LDA gives Ca2Hf3O8 (space group C2/m, #12) a calculated smallest direct gap of 4.203 eV.
MACE-MPA-0 (machine-learned potential) predicts that Ba3Se6Ti2 (space group I4/mmm, #139) has a shear modulus (Hill average) of 18.98 GPa, a Young's modulus (Hill average) of 48.94 GPa, an elastic constant C11 of 64.50 GPa, an elastic constant C12 of 31.46 GPa, an elastic constant C13 of 21.62 GPa and an elastic constant C33 of 69.81 GPa.
PET-OMat-S (machine-learned potential) gives CdCu2SSiTe3 (space group Cm, #8) an energy of formation of -0.2 eV per atom.
HSE06 gives ScGe2InSe5 (space group P3m1) a density of states within about 0.2 eV of the Fermi level of 0.240 states/eV per atom.
HSE06 gives Co4Hf3V (space group Im-3m, #229) a volume of 15 Å³ per atom.
r²SCAN predicts that Ca2NI (space group P63/mmc) (+2% biaxial strain in the (10-10) plane) has an energy relative to the unstrained cell of 6.277 meV/atom and a mean in-plane stress, positive in tension of 2.132 GPa.
PET-OMAD-S (machine-learned potential) predicts that AlInSe3 (space group R3c, #161) (remark: without LO-TO splitting) has a top optical phonon of 286 cm⁻¹.
HSE06+D3 gives HfRuI6 (space group P-31m) a calculated smallest direct gap of 2.635 eV.
PBEsol gives AgPd (space group P3m1, #156) a resistivity times mean free path, ρλ (in the basal plane) of 7.387 10⁻¹⁶ Ω m² and a resistivity times mean free path, ρλ (along c) of 16.76 10⁻¹⁶ Ω m².
LAK predicts that CdNbPt2 (space group P4/mmm, #123) has an energy of formation of -0.6 eV per atom.
BEEF-vdW gives VMn3Ge2C2 (space group P3m1) a volume of 11 Å³ per atom.
PET-OMAD-S (machine-learned potential) predicts that LiRhSbSc (space group F-43m, #216) has a volume of 16 Å³ per atom.
MACE-MPA-0 (machine-learned potential) gives Ba3Ni4Pt4Sr (space group Pmm2, #25) a volume of 20 Å³ per atom.
HSE06 predicts that Co4FeRu3 (space group Im-3m, #229) has a net moment of 2.2 μB per atom.
PBE0 predicts that Al3As4In2Sb (space group R3m, #160) has a calculated band gap of 1.7 eV.
r²SCAN gives AlCu2Si (space group Fm-3m, #225) an energy of formation of 0.2 eV per atom.